{"compound": "substrate-free film of 6 cation layers cut parallel to (101̄0) from a wurtzite-type AlN crystal (P63mc)", "system": "3×2 cell, bare, doped with 1 Ga for Al per 92 Å² cell, dopants in the outermost cation layer", "method": "r2SCAN+rVV10", "remark": "this method missed its lab check", "ΔE_seg(Ga) relative to the middle of the film, < 0 if favorable [eV per Ga]": -0.337}
{"compound": "a free-standing (100) film of 6 cation layers cut from polar orthorhombic (Pca21) Hf0.5Zr0.5O2", "system": "polar axis c, Hf and Zr in alternate planes, 1×2 cell, bare, doped with 2 Ga for Hf and 1 O vacancy per 51 Å² cell, dopants in the outermost cation layer at the face with the lower vacuum level before doping", "method": "LDA on r2SCAN+rVV10 geometries", "remark": "the same calculation in r2SCAN+rVV10 missed its lab check; the doped film is only metastable; the doped film is only metastable with the dopants in the middle", "ΔE_seg(Ga) relative to the middle of the film, < 0 if favorable [eV per Ga]": -1.341}
{"compound": "free-standing rutile (P42/mnm) TiO₂(110) slab with 6 cation layers", "system": "2×1 cell, bare, doped with 2 Ga for Ti and 1 O vacancy per 38 Å² cell, dopants in the outermost cation layer", "method": "r2SCAN+rVV10", "remark": "this method missed its lab check", "ΔE_seg(Ga) relative to the middle of the film, < 0 if favorable [eV per Ga]": -0.285}
{"compound": "freestanding corundum-type Al₂O₃ (α phase, R3̄c) nanosheet with (0001) faces and a thickness of 7 cation layers", "system": "indexed on a 4.8 × 4.8 × 13.0 Å cell, 2×2 cell, bare, doped with 1 Ga for Al per 78 Å² cell, dopants in the outermost cation layer", "method": "one-shot HSE06 on r2SCAN+rVV10 orbitals and geometries", "remark": "the same calculation in r2SCAN+rVV10 missed its lab check", "ΔE_seg(Ga) relative to the middle of the film, < 0 if favorable [eV per Ga]": -0.591}